| Compound | Symmetry | Case | Method | Remark | Result |
|---|---|---|---|---|---|
| Pt-Ni-Cu-Al compound PtNiCuAl₃ | P3m1 | under uniaxial strain of -1.2% in the [11̄00] direction | EAM (force field) | - | total energy per atom referenced to zero strain -1.513 meV atom⁻¹; σ (uniaxial, tension positive) 2.194 GPa |
| cesium potassium silver oxide (CsKAg₂O₄) | C2 | (001) in-plane biaxial strain of -3% | r²SCAN | - | total energy per atom referenced to zero strain 5.623 meV atom⁻¹; avg. in-plane stress (+ = tension) -1.440 GPa |
| barium tantalum oxide (Ba₂Ta₂O₇) | Imma | [001]–[010] shear strain: +3.6% | GGA-PBEsol | - | total energy per atom referenced to zero strain 5.783 meV atom⁻¹; shear component of the stress tensor 3.518 GPa |
| 15R-SiC | - | under uniaxial strain of +1.6% in the [112̄0] direction | SevenNet-l3i5 (machine-learned potential) | - | total energy per atom referenced to zero strain 2.710 meV atom⁻¹; σ (uniaxial, tension positive) 5.197 GPa |
| Ag | Fm3̄m | (111) in-plane biaxial strain of +3% | optB88-vdW | doubtful | total energy per atom referenced to zero strain 15.01 meV atom⁻¹ |
| tetragonal YNbO4 | I41/a | -0.75% uniaxial strain along [001] | r²SCAN | - | total energy per atom referenced to zero strain 0.431 meV atom⁻¹; σ (uniaxial, tension positive) -1.489 GPa |
| HfRuRhGa | F-43m | +4.5% biaxial strain in the (001) plane, other dimensions held | PET-OMat-S (machine-learned potential) | - | total energy per atom referenced to zero strain 76.50 meV atom⁻¹; avg. in-plane stress (+ = tension) 15.99 GPa |
| Ga2 In2 S3 Se1 | R3m | (0001) in-plane biaxial strain of +2% | SevenNet-0+D3(BJ) (machine-learned potential) | - | total energy per atom referenced to zero strain 6.493 meV atom⁻¹; avg. in-plane stress (+ = tension) 2.002 GPa |